Computed values

Compound  Space group  Functional  Remark  Bulk modulus B0 [GPa]
Mn4NiAl5  No. 123  PET-OMat-S (machine-learned potential)  -  144
IrCu5  No. 123  PET-OMAD-S (machine-learned potential)  -  181
PdSe2Br6  No. 2  r2SCAN+D3(BJ)  -  12
Hg2MgSTe2  No. 119  PET-MAD-S 1.6 (machine-learned potential)  -  41
Lu6Ga2N  No. 225  PBEsol  -  75
ZrIr6Al  No. 123  r2SCAN  -  295
PuB6  P4/mmm  SevenNet-l3i5 (machine-learned potential)  -  202
Ta2Rh2GaAl  No. 187  MACE-MPA-0 (machine-learned potential)  -  212
Au5GaP  No. 123  MACE-MPA-0 (machine-learned potential)  -  92
CsTlAg2Br4  I222  HSE06  doubtful: this method may have relaxed the cell to another structure than the given one  7
Ru2Ge  No. 189  HSE06  -  259
L12 Fe3Ga  Pm-3m  r2SCAN  -  170